Calculated properties

substitutional N on the O site near the amorphous Al₂O₃/bixbyite In₂O₃(001) interface, in the bixbyite In₂O₃ region, d = 0.1 Å from interface 1 / HISS (remark: one site in one model; the same calculation in HSE06 missed its lab check) / charge-transition level (0/-1) above the valence band edge of bixbyite In₂O₃: 2.85 eV